Computed values

At the r²SCAN+rVV10 level, Tl4TeSe2 in Cmcm, no. 63 shows an absorption of a small sphere in water (400 to 700 nm) of 12 μm²/μm³ and an absorption of a small sphere in water (700 to 1350 nm) of 5.3 μm²/μm³.
At the r²SCAN level, Gd3BiO3 in C2/m, no. 12 shows an electron mass (at 12° from c) of 1.4 m_e, an electron mass (along b) of 4.0 m_e and an electron mass (at 12° from the normal to the bc plane) of 4.7 m_e.
According to r²SCAN+rVV10, Cd2Sb3Br in C2/c, no. 15 has an energy above hull of 20 meV/atom, a cohesive energy of 2.37 eV/atom, a density of 5.78 g/cm³ and a formation energy with spin-orbit coupling of -0.281 eV/atom.
According to r²SCAN, Ag2CuAlO4 in P2/m, no. 10 has a distance to the next valence band of its spin of 0.00 eV.
At the r²SCAN+U+rVV10 shifted to the HSE06 gap level, Cs3SrMn2Cl9 in P-3m1, no. 164 shows a refractive index at long wavelengths of 1.72, an electronic permittivity of 2.95, a refractive index at 589 nm of 1.74, a birefringence at long wavelengths of 0.000, a birefringence at 589 nm of 0.000 and a Abbe number of 44.
At the r²SCAN level, ZrNiB4 in Pbam, no. 55 shows a nearest neighbours (B–B) of 1.70 Å, a nearest neighbours (Ni–B) of 2.17 Å and a nearest neighbours (Zr–B) of 2.50 Å.
According to r²SCAN+rVV10, AgPbBiCl6 in P-31c has a quadrupole coupling size (Bi) of 21.7 MHz, a highest NQR line (Bi) of 3.61 MHz, a field gradient Vzz (Cl) of -9.08 ×10²¹ V/m², a field gradient's asymmetry (Cl) of 0.98, a quadrupole coupling size (Cl) of 17.9 MHz and a highest NQR line (Cl) of 10.3 MHz.
According to r²SCAN+rVV10, CsAcPo2 in R-3m has a theoretical least direct gap of 2.28 eV and a theoretical band gap with spin-orbit coupling of 1.18 eV.
At the r²SCAN level, Cu(O2)F in Pmn21 shows an electron density of states mass of 2.4 m_e, an effective density of conduction states at 300 K of 9.6e+19 per cm³, a distance to the next conduction band of its spin of 0.14 eV, a hole mass of 2.8 m_e, a hole density of states mass of 6.8 m_e and an effective density of valence states at 300 K of 4.4e+20 per cm³.
At the r²SCAN level, Y3Cu4Ge4 in Immm, no. 71 shows an interband ε2 (0.5 eV) of 35, an interband ε2 (0.75 eV) of 20, an interband ε2 (1 eV) of 13, an interband ε2 (1.25 eV) of 14, an interband ε2 (1.5 eV) of 17 and an interband ε2 (2 eV) of 18.
At the r²SCAN+rVV10 level, BaSn3S4 in Cmcm, no. 63 shows an electrons per atom (filled shells, Ba 5p) of 6.0, a band centre from the valence band top (filled shells, Ba 5p) of -13.19 eV, an electrons per atom (filled shells, Sn 5s) of 1.8, a band centre from the valence band top (filled shells, Sn 5s) of -6.02 eV, an electrons per atom (filled shells, Sn 5p) of 1.8 and an electrons per atom (filled shells, S 3p) of 4.8.
At the r²SCAN level, B11 TiAu in P4/nmm (remark: metallic, and in good metals electrons carry most of the heat) shows an electronic thermal conductivity by Wiedemann Franz at 300 K of 46 W/(m K), a bulk over shear modulus of 2.28, a longitudinal sound speed of 4.53 km/s, a transverse sound speed of 2.38 km/s, a mean sound speed of 2.66 km/s, a Debye temperature of 309 K and a minimum lattice thermal conductivity of 0.79 W/(m K).
According to r²SCAN, LiIr3O8 in P2_1/c, no. 14 has a states at Fermi level with spin-orbit coupling of 0.34 per eV per atom and a cohesive energy with spin-orbit coupling of 4.68 eV/atom.
According to r²SCAN, YCo4Zn8 in I4/mmm, no. 139 has a states at the Fermi level per eV per atom of its element (Y 4d) of 0.92, a states at the Fermi level per eV per atom of its element (Co 3d) of 0.50 and a states at the Fermi level per eV per atom of its element (Zn 3d) of 0.010.
At the r²SCAN level, LiRa2AmO6 in Fm-3m, no. 225 shows a nearest neighbours (Am–O) of 2.01 Å, a nearest neighbours (Li–O) of 2.24 Å and a nearest neighbours (Ra–O) of 3.01 Å.
According to r²SCAN+rVV10, anti-K2NiF4-type Ca4Bi2O has an electron mass (in the ab plane) of 0.19 m_e and an electron mass (along c) of 1.1 m_e.
According to r²SCAN+rVV10, TlLaSiSe4 in P2_1/m, no. 11 has a mean Bader charge (Tl) of 0.64 e, a mean Bader charge (La) of 1.87 e, a mean Bader charge (Si) of 2.24 e and a mean Bader charge (Se) of -1.19 e.
At the r²SCAN level, 99Ru Mössbauer spectroscopy of K4RuO5 in C2, no. 5 shows an isomer shift against Ru metal (Ru) of 0.37 mm/s, a quadrupole coupling (Ru) of -2.00 mm/s, a field gradient Vzz (Ru) of -25.8 ×10²¹ V/m² and a field gradient's asymmetry (Ru) of 0.50.
At the r²SCAN+rVV10 level, Ba2InBiSb in P21/m shows a field gradient Vzz (In) of -12.2 ×10²¹ V/m², a field gradient's asymmetry (In) of 0.85, a quadrupole coupling size (In) of 229 MHz, a highest NQR line (In) of 35.8 MHz, a field gradient Vzz (Bi) of 52.9 ×10²¹ V/m² and a field gradient's asymmetry (Bi) of 0.92.
At the r²SCAN level, LaY3V4O16 in C222, no. 21 shows a field gradient Vzz (La) of -3.39 ×10²¹ V/m², a field gradient's asymmetry (La) of 0.13, a quadrupole coupling size (La) of 16.9 MHz and a highest NQR line (La) of 3.61 MHz.
According to r²SCAN+rVV10, C10H16O5 in P1, no. 1 has a hole mass (at 22° from a) of 4.4 m_e, a hole mass (at 11° from [10−1]) of 9.4 m_e and a hole mass (at 12° from the normal to the ac plane) of 17 m_e.
At the r²SCAN level, Li2TaNbRu2Si2 in P-4m2, no. 115 shows a nearest neighbours (Li–Nb) of 2.60 Å, a nearest neighbours (Li–Si) of 2.60 Å, a nearest neighbours (Ru–Si) of 2.60 Å and a nearest neighbours (Ta–Ru) of 2.60 Å.
At the r²SCAN+rVV10 level, La4SbAs2S in Imma shows a states at the Fermi level per eV per atom of its element (La 5d) of 0.43, a states at the Fermi level per eV per atom of its element (La 4f) of 0.064, a states at the Fermi level per eV per atom of its element (Sb 5s) of 0.001, a states at the Fermi level per eV per atom of its element (Sb 5p) of 0.095, a states at the Fermi level per eV per atom of its element (As 4s) of 0.001 and a states at the Fermi level per eV per atom of its element (As 4p) of 0.064.
According to r²SCAN, titanium monotelluride (TiTe) in P-6m2, no. 187 has a resistivity times mean free path along worst axis of 104 ×10⁻¹⁶ Ω m².
At the r²SCAN level, MnPt4Cu3 in I4/mmm, no. 139 shows a states at Fermi level with spin-orbit coupling of 0.48 per eV per atom and a cohesive energy with spin-orbit coupling of 4.75 eV/atom.
At the r²SCAN level, LaY2Ni4Al2 in C2/m, no. 12 shows a reflectance (450 nm) of 51 %, a reflectance (550 nm) of 55 %, a reflectance (633 nm) of 57 % and a reflectance (650 nm) of 58 %.
According to r²SCAN, BiPtSe in P2_13, no. 198 has an absorption of a small sphere in water (400 to 700 nm) of 13 μm²/μm³ and an absorption of a small sphere in water (700 to 1350 nm) of 6.1 μm²/μm³.
At the r²SCAN level, Ca2Ir2Si in C2/c, no. 15 shows a colour CIELAB (L*) of 71, a colour CIELAB (a*) of -1, a colour CIELAB (b*) of -1 and a colour CIELAB (C*) of 1.
At the r²SCAN shifted to the HSE06 gap level, Fr2LiRh3F12 in R-3m, no. 166 shows a refractive index at long wavelengths of 1.73, an electronic permittivity of 3.00, a refractive index at 589 nm of 1.78, a birefringence at long wavelengths of 0.053, a birefringence at 589 nm of 0.089 and a Abbe number of 18.
At the r²SCAN level, La5Ni2Ga in I4/mcm, no. 140 shows a width of hyperbolic range of 0.00 eV and a mean interband ε2 from 800 to 2500 nm of 57.
According to r²SCAN, Ho4O4(BO3)Cl in P2_1/c, no. 14 has an electron mass (along b) of 2.2 m_e, an electron mass (at 4° from c) of 9.6 m_e and an electron mass (at 4° from the normal to the bc plane) of 18 m_e.
At the r²SCAN level, SrNiAlSi2 in I-4m2, no. 119 shows an absorption of a small sphere in water (400 to 700 nm) of 14 μm²/μm³ and an absorption of a small sphere in water (700 to 1350 nm) of 7.1 μm²/μm³.